MS2 gives LiScRhSb (space group F-43m) a hole mass (harmonic mean over directions) of 0.350 m_e.

DFT-LDA predicts that Mg2SrS3 (space group P-3m1) has a hole mass (harmonic mean over directions) of 0.446 m_e.

DFT (PBEsol) gives InGaAl2Sb4 (space group P-4m2) a hole mass (harmonic mean over directions) of 0.087 m_e, a shear modulus (Hill average) of 27.14 GPa, a Young's modulus (Hill average) of 69.13 GPa, an elastic constant C11 of 92.57 GPa and an elastic constant C12 of 22.25 GPa.

rVV10 predicts that Mg2ZnI6 (space group C2/m) (remark: doubtful) has a hole mass (harmonic mean over directions) of 1.055 m_e.

SCAN+rVV10 predicts that ZnIn2GeO6 (space group R-3) (remark: doubtful) has a hole mass (harmonic mean over directions) of 2.759 m_e.

SG4 predicts that SrCaB4C4 (space group I422) has a hole mass (harmonic mean over directions) of 0.501 m_e, a shear modulus (Hill average) of 97.30 GPa, a Young's modulus (Hill average) of 236.3 GPa, a highest zone-centre vibration of the computed cell of 1287 cm⁻¹, an energy of mixing from CaB2C2 and SrB2C2 in the I4/mcm structure of 12.10 meV/atom and a Poisson's ratio (Hill average) of 0.214.

PBEsol+D3 predicts that Be4SO7 (space group F-43m) (remark: doubtful) has a hole mass (harmonic mean over directions) of 1.381 m_e.

TASK predicts that LiAgSc2S4 (space group I-4) has a hole mass (harmonic mean over directions) of 2.296 m_e.

r2SCAN meta-GGA predicts that Na2InPS4 (space group I-42m) has a hole mass (harmonic mean over directions) of 1.180 m_e.

r2SCAN+D3(BJ) gives LiC2N3 (space group Cmcm) (remark: doubtful) a hole mass (harmonic mean over directions) of 2.479 m_e.

HSE06 hybrid DFT gives CdHfN2 (space group I-42d) (remark: doubtful) a hole mass (harmonic mean over directions) of 0.970 m_e.

r2SCAN meta-GGA gives Pb3HgTe4 (space group R3m) a hole mass (harmonic mean over directions) of 0.450 m_e.